DFT results

Crystal  Case  Functional  Remark  Result
gas-phase dissociative ionization e⁻ + SnMe4 → SnMe3 + CH3⁺ + 2 e⁻  -  ωB97M-V//ωB97X-D3(BJ)  not checked against measurements  thermodynamic threshold energy at 0 K 12.73 eV
amorphous InGaZnO4 (cooled at 3 K/ps)  O atom (bonded to 2 In, 1 Ga and 1 Zn; 2.27 Å from the defect) at an O vacancy (charge +2; the missing O was bonded to 2 In, 1 Ga and 1 Zn; nearest metals In at 2.0 Å, Zn at 2.1 Å, Ga at 2.3 Å, In at 2.8 Å and In at 2.8 Å)  HSE06 on r²SCAN geometries  such values missed their lab check; a learned potential made the glass; includes a lasting rearrangement of the glass  ¹⁷O C_Q -3.01 MHz
Y/Nb co-doped tetragonal ZrO$_{2}$ (P42/nmc) with 12.5% Y and 12.5% Nb on the cation sites  stress-free, Zr$_{24}$Y$_{4}$Nb$_{4}$O$_{64}$ SQS supercell, one configuration  r2SCAN  not checked against measurements  orientationally averaged ε$_{∞}$ 5.04
Si adatom on the FeB-type TiSi(110) surface with mixed Si/Ti termination  unreconstructed surface  RPBE  not checked against measurements; another, rearranged cut of this plane is lower; this ideal face wouldn't be stable in equilibrium  effective formation energy at 300 °C relative to the stoichiometric bulk crystal -0.03 eV
single Ca atom on freestanding monolayer 1H-MoS$_{2}$ with an O_S substitutional defect in the upper face  at the saddle point for penetration through the sheet  r²SCAN+rVV10  -  out-of-plane position relative to the sheet centre plane -0.20 Å; Bader charge on the Ca atom 1.25 e; Hirshfeld spin population of Ca, N↑ − N↓ 0.00 Bohr magnetons; total magnetic moment 0 Bohr magnetons; shortest Ca–O distance d$_{min}$ 2.07 Å; shortest Ca–Mo distance d$_{min}$ 2.35 Å
the reaction Mo(N(CH3)2)2* → Mo(CH3NCH2)(N(CH3)2)* + H* on Mo(110)  -  harmonic transition-state theory on optB88-vdW//rev-vdW-DF2  the same calculation in rev-vdW-DF2 missed its lab check on barriers  log₁₀ of the forward rate constant k$_{f}$ (s⁻¹) at 200 °C 4.1; log₁₀ of the forward rate constant k$_{f}$ (s⁻¹) at 300 °C 5.6; log₁₀ of the forward rate constant k$_{f}$ (s⁻¹) at 400 °C 6.6; log10 of the reverse rate coefficient in s⁻¹ per surface site at 300 °C, for unit coverages of the reacting species -0.9
reaction Ti(CH3CH(CH3)OH)(CH3CH(CH3)O)3N* → Ti(CH3CH(CH3)O)3N* + CH3CH(CH3)OH* on N/Ti-terminated TiN(100)  -  r²SCAN+rVV10//rev-vdW-DF2  the same calculation in rev-vdW-DF2 missed its lab check  intrinsic activation energy of the surface step, from the adsorbed reactant 0.56 eV
gaseous NiPr2  name: diisopropylaminyl radical  B2GP-PLYP-D3(BJ)//ωB97X-D3(BJ)  -  electron affinity (adiabatic) 0.74 eV